Relaxed structures from a DFT study of NbAl3 (I4/mmm); D022 structure, in compression along [001]

They can include metastable forms, forms that only their symmetry keeps from distorting, and reference structures, such as a clean host or a free molecule. Many lattices were held, and may come from another functional.

The crystal (NbAl3), relaxed in r2SCAN with its compressive strain held at 0.8% and its other strains free:
{"group": "I4/mmm", "cell": {"a": 3.836, "c": 8.503}, "sites": [["Al", "2b", 0, 0, 0.5], ["Al", "4d", 0, 0.5, 0.25], ["Nb", "2a", 0, 0, 0]]}

The crystal (NbAl3), relaxed in r2SCAN with its compressive strain held at 2% and its other strains free:
{"group": "I4/mmm", "cell": {"a": 3.844, "c": 8.401}, "sites": [["Al", "2b", 0, 0, 0.5], ["Al", "4d", 0, 0.5, 0.25], ["Nb", "2a", 0, 0, 0]]}

The crystal (NbAl3), relaxed in r2SCAN with its compressive strain held at 4% and its other strains free:
{"group": "I4/mmm", "cell": {"a": 3.858, "c": 8.229}, "sites": [["Al", "2b", 0, 0, 0.5], ["Al", "4d", 0, 0.5, 0.25], ["Nb", "2a", 0, 0, 0]]}

The crystal (NbAl3), relaxed in r2SCAN with its compressive strain held at 6% and its other strains free:
{"group": "I4/mmm", "cell": {"a": 3.874, "c": 8.058}, "sites": [["Al", "2b", 0, 0, 0.5], ["Al", "4d", 0, 0.5, 0.25], ["Nb", "2a", 0, 0, 0]]}

The crystal (NbAl3), relaxed in r2SCAN with its compressive strain held at 8% and its other strains free:
{"group": "I4/mmm", "cell": {"a": 3.894, "c": 7.886}, "sites": [["Al", "2b", 0, 0, 0.5], ["Al", "4d", 0, 0.5, 0.25], ["Nb", "2a", 0, 0, 0]]}

The crystal (NbAl3), relaxed in r2SCAN with its compressive strain held at 10% and its other strains free:
{"group": "I4/mmm", "cell": {"a": 3.919, "c": 7.715}, "sites": [["Al", "2b", 0, 0, 0.5], ["Al", "4d", 0, 0.5, 0.25], ["Nb", "2a", 0, 0, 0]]}

The crystal (NbAl3), relaxed in r2SCAN with its compressive strain held at 12% and its other strains free:
{"group": "I4/mmm", "cell": {"a": 3.953, "c": 7.543}, "sites": [["Al", "2b", 0, 0, 0.5], ["Al", "4d", 0, 0.5, 0.25], ["Nb", "2a", 0, 0, 0]]}

The crystal (NbAl3), relaxed in r2SCAN with its compressive strain held at 16% and its other strains free:
{"group": "I4/mmm", "cell": {"a": 4.048, "c": 7.201}, "sites": [["Al", "2b", 0, 0, 0.5], ["Al", "4d", 0, 0.5, 0.25], ["Nb", "2a", 0, 0, 0]]}

The crystal (NbAl3), relaxed in r2SCAN with its compressive strain held at 14% and its other strains free:
{"group": "I4/mmm", "cell": {"a": 3.996, "c": 7.372}, "sites": [["Al", "2b", 0, 0, 0.5], ["Al", "4d", 0, 0.5, 0.25], ["Nb", "2a", 0, 0, 0]]}

The crystal (NbAl3), relaxed in PBEsol with its compressive strain held at 0.8% and its other strains free:
{"group": "I4/mmm", "cell": {"a": 3.83, "c": 8.502}, "sites": [["Al", "2b", 0, 0, 0.5], ["Al", "4d", 0, 0.5, 0.25], ["Nb", "2a", 0, 0, 0]]}

The crystal (NbAl3), relaxed in PBEsol with its compressive strain held at 2% and its other strains free:
{"group": "I4/mmm", "cell": {"a": 3.837, "c": 8.4}, "sites": [["Al", "2b", 0, 0, 0.5], ["Al", "4d", 0, 0.5, 0.25], ["Nb", "2a", 0, 0, 0]]}

The crystal (NbAl3), relaxed in PBEsol with its compressive strain held at 4% and its other strains free:
{"group": "I4/mmm", "cell": {"a": 3.852, "c": 8.228}, "sites": [["Al", "2b", 0, 0, 0.5], ["Al", "4d", 0, 0.5, 0.25], ["Nb", "2a", 0, 0, 0]]}

The crystal (NbAl3), relaxed in PBEsol with its compressive strain held at 6% and its other strains free:
{"group": "I4/mmm", "cell": {"a": 3.867, "c": 8.057}, "sites": [["Al", "2b", 0, 0, 0.5], ["Al", "4d", 0, 0.5, 0.25], ["Nb", "2a", 0, 0, 0]]}

The crystal (NbAl3), relaxed in PBEsol with its compressive strain held at 8% and its other strains free:
{"group": "I4/mmm", "cell": {"a": 3.888, "c": 7.885}, "sites": [["Al", "2b", 0, 0, 0.5], ["Al", "4d", 0, 0.5, 0.25], ["Nb", "2a", 0, 0, 0]]}

The crystal (NbAl3), relaxed in PBEsol with its compressive strain held at 10% and its other strains free:
{"group": "I4/mmm", "cell": {"a": 3.912, "c": 7.714}, "sites": [["Al", "2b", 0, 0, 0.5], ["Al", "4d", 0, 0.5, 0.25], ["Nb", "2a", 0, 0, 0]]}

The crystal (NbAl3), relaxed in PBEsol with its compressive strain held at 12% and its other strains free:
{"group": "I4/mmm", "cell": {"a": 3.946, "c": 7.543}, "sites": [["Al", "2b", 0, 0, 0.5], ["Al", "4d", 0, 0.5, 0.25], ["Nb", "2a", 0, 0, 0]]}

The crystal (NbAl3), relaxed in PBEsol with its compressive strain held at 16% and its other strains free:
{"group": "I4/mmm", "cell": {"a": 4.05, "c": 7.2}, "sites": [["Al", "2b", 0, 0, 0.5], ["Al", "4d", 0, 0.5, 0.25], ["Nb", "2a", 0, 0, 0]]}

The crystal (NbAl3), relaxed in PBEsol with its compressive strain held at 15% and its other strains free:
{"group": "I4/mmm", "cell": {"a": 4.019, "c": 7.285}, "sites": [["Al", "2b", 0, 0, 0.5], ["Al", "4d", 0, 0.5, 0.25], ["Nb", "2a", 0, 0, 0]]}

The crystal (NbAl3), relaxed in PBEsol with its compressive strain held at 14% and its other strains free:
{"group": "I4/mmm", "cell": {"a": 3.993, "c": 7.371}, "sites": [["Al", "2b", 0, 0, 0.5], ["Al", "4d", 0, 0.5, 0.25], ["Nb", "2a", 0, 0, 0]]}

The crystal (NbAl3), relaxed in RPBE with its compressive strain held at 0.8% and its other strains free:
{"group": "I4/mmm", "cell": {"a": 3.879, "c": 8.61}, "sites": [["Al", "2b", 0, 0, 0.5], ["Al", "4d", 0, 0.5, 0.25], ["Nb", "2a", 0, 0, 0]]}

The crystal (NbAl3), relaxed in RPBE with its compressive strain held at 2% and its other strains free:
{"group": "I4/mmm", "cell": {"a": 3.886, "c": 8.506}, "sites": [["Al", "2b", 0, 0, 0.5], ["Al", "4d", 0, 0.5, 0.25], ["Nb", "2a", 0, 0, 0]]}

The crystal (NbAl3), relaxed in RPBE with its compressive strain held at 4% and its other strains free:
{"group": "I4/mmm", "cell": {"a": 3.9, "c": 8.332}, "sites": [["Al", "2b", 0, 0, 0.5], ["Al", "4d", 0, 0.5, 0.25], ["Nb", "2a", 0, 0, 0]]}

The crystal (NbAl3), relaxed in RPBE with its compressive strain held at 6% and its other strains free:
{"group": "I4/mmm", "cell": {"a": 3.917, "c": 8.159}, "sites": [["Al", "2b", 0, 0, 0.5], ["Al", "4d", 0, 0.5, 0.25], ["Nb", "2a", 0, 0, 0]]}

The crystal (NbAl3), relaxed in RPBE with its compressive strain held at 8% and its other strains free:
{"group": "I4/mmm", "cell": {"a": 3.937, "c": 7.985}, "sites": [["Al", "2b", 0, 0, 0.5], ["Al", "4d", 0, 0.5, 0.25], ["Nb", "2a", 0, 0, 0]]}

The crystal (NbAl3), relaxed in RPBE with its compressive strain held at 10% and its other strains free:
{"group": "I4/mmm", "cell": {"a": 3.961, "c": 7.812}, "sites": [["Al", "2b", 0, 0, 0.5], ["Al", "4d", 0, 0.5, 0.25], ["Nb", "2a", 0, 0, 0]]}

The crystal (NbAl3), relaxed in RPBE with its compressive strain held at 12% and its other strains free:
{"group": "I4/mmm", "cell": {"a": 3.993, "c": 7.638}, "sites": [["Al", "2b", 0, 0, 0.5], ["Al", "4d", 0, 0.5, 0.25], ["Nb", "2a", 0, 0, 0]]}

The crystal (NbAl3), relaxed in RPBE with its compressive strain held at 16% and its other strains free:
{"group": "I4/mmm", "cell": {"a": 4.1, "c": 7.291}, "sites": [["Al", "2b", 0, 0, 0.5], ["Al", "4d", 0, 0.5, 0.25], ["Nb", "2a", 0, 0, 0]]}

The crystal (NbAl3), relaxed in RPBE with its compressive strain held at 15% and its other strains free:
{"group": "I4/mmm", "cell": {"a": 4.069, "c": 7.378}, "sites": [["Al", "2b", 0, 0, 0.5], ["Al", "4d", 0, 0.5, 0.25], ["Nb", "2a", 0, 0, 0]]}

The crystal (NbAl3), relaxed in RPBE with its compressive strain held at 14% and its other strains free:
{"group": "I4/mmm", "cell": {"a": 4.041, "c": 7.464}, "sites": [["Al", "2b", 0, 0, 0.5], ["Al", "4d", 0, 0.5, 0.25], ["Nb", "2a", 0, 0, 0]]}
